Calculated properties

We ran r2SCAN+rVV10 on the polar Pca2₁ phase of Hf0.5Zr0.5O2 with 6.25 cat.% Si and 6.25 cat.% Ce (stress-free, one quasi-random Hf14Zr14Si2Ce2O64 cell) and found that its effective coordination of Ce atoms is 6.6, its mean interatomic distance from Ce to its bonded neighbors is 2.259 Å, its effective coordination of O atoms is 3.0 and its mean interatomic distance from O to its bonded neighbors is 2.081 Å.